{"formula": "InGaZnO4 (IGZO)", "sg": "No. 10", "case": "Vac_{In}-Ga_{Zn} pair, Ga and Zn ordered in rows, charge -1, spin 1/2, on the In site with 6 O at a mean 2.19 Å, about Cs symmetry, nucleus: In with 6 O at 2.15 to 2.21 Å, 3.83 Å from the atom with the most spin", "xc": "HSE06", "remark": "the isotropic part lacks core polarization", "indium-115 isotropic HFC constant [MHz]": -2.29, "b(¹¹⁵In) (A∥ = a + 2b) [MHz]": 0.39}
{"formula": "SiO2 (silica)", "sg": "No. 152", "case": "α-quartz structure, (10-11)[-12-10] shear, all other stress components relaxed", "xc": "r2SCAN", "remark": "the indices depend on the axes' setting, which may be turned 180° about c from the usual one; on a k-mesh that may miss the band edges", "calculated bandgap under a shear strain of 35% [eV]": 4.76, "calculated bandgap under a shear strain of 36.4% [eV]": 4.64, "calculated bandgap under a shear strain of 38.5% [eV]": 4.47, "calculated bandgap under a shear strain of 42% [eV]": 4.19}